Zr on the Ti site (site 1 of 2) in SnTi2NbS8 [C2, No. 5] (1 in 8) was studied in MACE-MPA-0 (machine-learned potential) (remark: doubtful: it includes the strain energy of another functional's geometry), where its ΔE_sub equals -0.62 eV.
Within DFT (PBEsol), the (010) surface of Ba2IrO3 [Immm] (6.0 Å film) is found to have a work function φ of 3.08 eV.
Within SevenNet-l3i5 (machine-learned potential), Ge on the C site (site 1 of 2) in Y2C3N6 [C2/m, No. 12] (1 in 9) is found to have a ΔE_sub of 3.05 eV.
Within MACE-MPA-0+D3(BJ) (machine-learned potential), a neutral Te-on-S antisite in Hf3S2Se2Te2 [C2, No. 5] (27-atom cell, from the pure elements) is found to have a formation energy of 1.47 eV.
SnZn2Sc2 [P4/mbm, No. 127] was studied in v2-sregTM (remark: doubtful), where its electronic DOS in a window of about ±0.2 eV centered on the Fermi energy equals 0.489 states/eV per atom.
A (1 0 0)-oriented surface of Mo2WTa [Immm, No. 71] (11.1 Å film) was studied in DFT (PBEsol), where its electronic DOS in a window of about ±0.2 eV centered on the Fermi energy equals 0.880 states/eV per atom.
Sb on the Sn site in SnPb2Se2Te [P3m1, No. 156] (1 in 4) was studied in DFT (PBEsol), where its calculated HOMO-LUMO energy gap ΔEHL equals 0.000 eV.
Within PBEsol+D3, Lu4SiCCl4 [P2/m, No. 10] is found to have a formation energy from the elements of -1.72 eV per atom.
Within r2SCAN+SOC, a (0 0 1)-oriented surface of TaGe [P213, No. 198] (7.6 Å film) is found to have a work function φ of 4.23 eV.
Ga on the Al site (next to 2 Al and 6 Au) in Al3Au7La2 [P2/m, No. 10] (1 in 6) was studied in PET-MAD-S 1.6 (machine-learned potential), where its ΔE_sub equals 0.31 eV.
Hg substituting for In in Ce3InC [R-3m] (1 in 7) was studied in DFT (PBEsol), where its unit cell dimension a equals 6.934 Å, its c-axis length equals 8.489 Å, its ⟨dNN⟩ (dopant site, 12-fold coordination) equals 3.460 Å and its atomic volume change ΔΩ/Ω0 equals -0.349 %.
Within PBEsol+DMFT, the (110) surface of CoPt2 [I4/mmm] (9.6 Å film) is found to have a largest screened d-shell local moment in the paramagnetic phase of 1.832 μB and a maximum instantaneous local moment of a d shell of 2.005 μB.
A (11-20)-oriented surface of Sn2Pb3Se4Te [R3m, No. 160] (6.5 Å film) was studied in r2SCAN meta-GGA, where its calculated band gap equals 0.65 eV.
Within r2SCAN meta-GGA, the (100) surface of Fe4Co3 [I4/mmm] (4.2 Å film) is found to have an electronic DOS in a window of about ±0.2 eV centered on the Fermi energy of 0.948 states/eV per atom, a near-EF spin polarization of -69.02 % and a largest local magnetic moment (spin contribution) of 3.270 μB.
The (100) surface of K2S3 [Cmc21] (14.3 Å film) was studied in r2SCAN meta-GGA, where its IP equals 4.89 eV.
The (110) surface of Mo4Rh5Zn [P4/mmm] (3.9 Å film) was studied in WC, where its work function φ equals 4.29 eV.
Within DFT (PBEsol), a (1 0 0)-oriented surface of Sn6Fe4Mg [I-42m, No. 121] (9.8 Å film) is found to have a calculated band gap of 0.00 eV.
Within rVV10, a 2D sheet of ScSiSe3 [R-3, No. 148] (1 layer) is found to have an effective mass of electrons of 0.65 m0.
A neutral Cd vacancy in CdK6Te4 [P63mc, No. 186] (44-atom cell) was studied in r2SCAN meta-GGA, where its net spin magnetisation per cell equals 2 μB and its largest local magnetic moment (spin contribution) equals 0.313 μB.
Within r2SCAN meta-GGA, Pb on the Al site (next to 2 N) in Al3NP2 [Imm2, No. 44] (1 in 27) is found to have a unit cell dimension a of 3.648 Å, a lattice parameter b of 10.92 Å, a c-axis length of 5.074 Å, a ⟨dNN⟩ (dopant site, 2-fold coordination) of 2.502 Å and an atomic volume change ΔΩ/Ω0 of 2.015 %.
Within r2SCAN meta-GGA, CuPt3Ca2 [R-3m, No. 166] is found to have an electronic DOS in a window of about ±0.4 eV centered on the Fermi energy of 0.465 states/eV per atom, a polycrystalline shear modulus in the Voigt-Reuss-Hill approximation of 54.76 GPa, a Hill Young's modulus EH of 143.9 GPa, a C11 of 226.6 GPa, a C12 of 99.63 GPa and a C13 of 75.55 GPa.
Within N12, CoMnCaBaO5 [I4/mmm, No. 139] (remark: doubtful: it includes the strain energy of another functional's geometry) is found to have a BaCaMn2O5–BaCaCo2O5 mixing energy (P4/mmm endmembers as reference) of -19.96 meV per atom.
A (1 0 0)-oriented surface of NiCdF4 [Cmmm, No. 65] (10.4 Å film) was studied in LDA+U, where its IP equals 8.22 eV.
Within HSE06 hybrid DFT, a neutral Ni vacancy (site 7 of 7) in Cr2Ni13 [P-1] (30-atom cell) is found to have an electronic DOS in a window of about ±0.4 eV centered on the Fermi energy of 0.302 states/eV per atom, a near-EF spin polarization of 1.06 %, a net spin magnetisation per cell of 33.92 μB and a largest local magnetic moment (spin contribution) of 3.208 μB.